First-principles data

1. cubic MgCdAl4O8 (F-43m): PET-MAD-S 1.6 (machine-learned potential) polycrystalline longitudinal sound velocity 8.219 km s⁻¹, polycrystalline transverse sound velocity 4.341 km s⁻¹, Debye temperature derived from elastic moduli 670.8 K
2. cubic WMo2Mn (F-43m): MACE-MPA-0 (machine-learned potential) polycrystalline longitudinal sound velocity 5.684 km s⁻¹, polycrystalline transverse sound velocity 2.935 km s⁻¹, Debye temperature derived from elastic moduli 397.4 K
3. cubic BaRaCaSeO6 (F-43m): PET-MAD-S 1.6 (machine-learned potential) polycrystalline longitudinal sound velocity 5.739 km s⁻¹, polycrystalline transverse sound velocity 3.439 km s⁻¹, Debye temperature derived from elastic moduli 470.2 K
4. orthorhombic YNi3Ga2 (Cmmm): GGA-PBEsol polycrystalline longitudinal sound velocity 5.415 km s⁻¹, polycrystalline transverse sound velocity 2.869 km s⁻¹, Debye temperature derived from elastic moduli 392.9 K
5. cubic Fe3GaN (Pm-3m): PET-OMAD-S (machine-learned potential) polycrystalline longitudinal sound velocity 7.126 km s⁻¹, polycrystalline transverse sound velocity 3.973 km s⁻¹, Debye temperature derived from elastic moduli 612.3 K
6. trigonal Pd9MgZn2 (P-3m1): GGA-PBEsol polycrystalline longitudinal sound velocity 4.665 km s⁻¹, polycrystalline transverse sound velocity 2.045 km s⁻¹, Debye temperature derived from elastic moduli 282.3 K
7. NaAlGe (F-43m): PET-OMAD-S (machine-learned potential) polycrystalline longitudinal sound velocity 5.348 km s⁻¹, polycrystalline transverse sound velocity 2.984 km s⁻¹, Debye temperature derived from elastic moduli 358.9 K
8. cubic WMo2Cr (F-43m): MACE-MPA-0 (machine-learned potential) polycrystalline longitudinal sound velocity 6.356 km s⁻¹, polycrystalline transverse sound velocity 3.141 km s⁻¹, Debye temperature derived from elastic moduli 427.5 K
9. antiperovskite Sr3NSb (Pm-3m): r²SCAN polycrystalline longitudinal sound velocity 4.725 km s⁻¹, polycrystalline transverse sound velocity 2.962 km s⁻¹, Debye temperature derived from elastic moduli 319.7 K
10. rhombohedral CaVSb2 (R3m): GGA-PBEsol (remark: doubtful: it relaxed to a cell whose proportions differ from the given one's by over 8%) polycrystalline longitudinal sound velocity 3.730 km s⁻¹, polycrystalline transverse sound velocity 1.623 km s⁻¹, Debye temperature derived from elastic moduli 186.8 K
11. HfNiCuIn (F-43m): PET-OMat-S (machine-learned potential) polycrystalline longitudinal sound velocity 4.281 km s⁻¹, polycrystalline transverse sound velocity 2.154 km s⁻¹, Debye temperature derived from elastic moduli 286.6 K
12. Eu2CdBi2 (Cmc21): r²SCAN polycrystalline longitudinal sound velocity 2.569 km s⁻¹, polycrystalline transverse sound velocity 1.489 km s⁻¹, Debye temperature derived from elastic moduli 152.6 K
13. orthorhombic RuCu2 (Cmcm): GGA-PBEsol polycrystalline longitudinal sound velocity 5.288 km s⁻¹, polycrystalline transverse sound velocity 2.457 km s⁻¹, Debye temperature derived from elastic moduli 357.5 K
14. monoclinic In5GaAsPSb4 (Cm): PET-MAD-S 1.6 (machine-learned potential) polycrystalline longitudinal sound velocity 3.809 km s⁻¹, polycrystalline transverse sound velocity 2.069 km s⁻¹, Debye temperature derived from elastic moduli 218.6 K
15. cubic ScZrRh2 (Fm-3m): PET-OMAD-S (machine-learned potential) polycrystalline longitudinal sound velocity 4.825 km s⁻¹, polycrystalline transverse sound velocity 1.926 km s⁻¹, Debye temperature derived from elastic moduli 254.0 K
16. trigonal Na3In3SeS5 (P31m): GGA-PBEsol polycrystalline longitudinal sound velocity 4.425 km s⁻¹, polycrystalline transverse sound velocity 2.466 km s⁻¹, Debye temperature derived from elastic moduli 294.5 K
17. cubic TiMo2 (Fd-3m): EAM (force field) polycrystalline longitudinal sound velocity 5.804 km s⁻¹, polycrystalline transverse sound velocity 3.038 km s⁻¹, Debye temperature derived from elastic moduli 389.1 K
18. monoclinic TiNb3Al4 (Pm): GGA-PBEsol polycrystalline longitudinal sound velocity 6.511 km s⁻¹, polycrystalline transverse sound velocity 3.496 km s⁻¹, Debye temperature derived from elastic moduli 458.2 K
19. monoclinic La4Al4SeS (C2/m): HISS polycrystalline longitudinal sound velocity 5.293 km s⁻¹, polycrystalline transverse sound velocity 3.211 km s⁻¹, Debye temperature derived from elastic moduli 356.1 K
20. LaMnCo2 (R-3m): GGA-PBEsol polycrystalline longitudinal sound velocity 4.376 km s⁻¹, polycrystalline transverse sound velocity 2.178 km s⁻¹, Debye temperature derived from elastic moduli 282.9 K
21. monoclinic Ba2Cu3AgO4 (C2/m): GGA-PBEsol polycrystalline longitudinal sound velocity 3.975 km s⁻¹, polycrystalline transverse sound velocity 1.823 km s⁻¹, Debye temperature derived from elastic moduli 240.1 K
22. orthorhombic KTlSeS (Ima2): GGA-PBEsol polycrystalline longitudinal sound velocity 2.678 km s⁻¹, polycrystalline transverse sound velocity 1.507 km s⁻¹, Debye temperature derived from elastic moduli 166.4 K
23. orthorhombic ZrTi2Ag3Zn3In3 (Cmm2): r²SCAN polycrystalline longitudinal sound velocity 4.374 km s⁻¹, polycrystalline transverse sound velocity 2.248 km s⁻¹, Debye temperature derived from elastic moduli 286.9 K
24. cubic NaLaRuH6 (F-43m): PET-OMAD-S (machine-learned potential) polycrystalline longitudinal sound velocity 4.384 km s⁻¹, polycrystalline transverse sound velocity 2.361 km s⁻¹, Debye temperature derived from elastic moduli 357.3 K
25. half-Heusler TaFeSb: PET-OMat-S (machine-learned potential) polycrystalline longitudinal sound velocity 4.942 km s⁻¹, polycrystalline transverse sound velocity 2.640 km s⁻¹, Debye temperature derived from elastic moduli 337.6 K
26. Ta2Mo2CN (Imm2): GGA-PBEsol polycrystalline longitudinal sound velocity 6.246 km s⁻¹, polycrystalline transverse sound velocity 3.539 km s⁻¹, Debye temperature derived from elastic moduli 504.2 K
27. orthorhombic MgZn3Se4 (Amm2): GGA-PBEsol polycrystalline longitudinal sound velocity 3.834 km s⁻¹, polycrystalline transverse sound velocity 1.442 km s⁻¹, Debye temperature derived from elastic moduli 167.8 K
28. tetragonal Nb2Mo5W (I4/mmm): GGA-PBEsol polycrystalline longitudinal sound velocity 6.089 km s⁻¹, polycrystalline transverse sound velocity 3.199 km s⁻¹, Debye temperature derived from elastic moduli 424.0 K
29. monoclinic GaAlB2N4 (Pm): GGA-PBEsol polycrystalline longitudinal sound velocity 10.60 km s⁻¹, polycrystalline transverse sound velocity 6.267 km s⁻¹, Debye temperature derived from elastic moduli 1025 K
30. cubic Y3TiO (Pm-3m): SevenNet-l3i5 (machine-learned potential) polycrystalline longitudinal sound velocity 5.197 km s⁻¹, polycrystalline transverse sound velocity 2.406 km s⁻¹, Debye temperature derived from elastic moduli 292.4 K
31. Pd6InSn (Fm-3m): PET-OMat-S (machine-learned potential) polycrystalline longitudinal sound velocity 4.291 km s⁻¹, polycrystalline transverse sound velocity 2.038 km s⁻¹, Debye temperature derived from elastic moduli 268.3 K
32. cubic Hf3TiRh4Bi4 (P-43m): PET-OMat-S (machine-learned potential) polycrystalline longitudinal sound velocity 4.133 km s⁻¹, polycrystalline transverse sound velocity 2.015 km s⁻¹, Debye temperature derived from elastic moduli 241.3 K